Calculated properties

Compound	Functional	Bulk modulus [GPa]	experimental value
skutterudite CoAs$_3$	r2SCAN+D4	128	bulk modulus 101 GPa (skutterudite)
Ba$_2$YCu$_4$O$_8$ (Y124)	r2SCAN0, Reuss's bound, as under hydrostatic pressure	117	bulk modulus 106 GPa (Birch equation fit to low-pressure data, with B'=39, neutron diffraction under pressure)